First-principles data

[DFT (PBEsol)] ScTiCu4GaAl (space group No. 123), Pb atom occupying an Al lattice site, 1 in 4: D(E) averaged from about 0.4 eV below to about 0.4 eV above EF = 0.325 states/eV per atom
[DFT (PBEsol)] Sr3MgY3S8 (space group R-3m): D(E) averaged from about 0.4 eV below to about 0.4 eV above EF = 0.186 states/eV per atom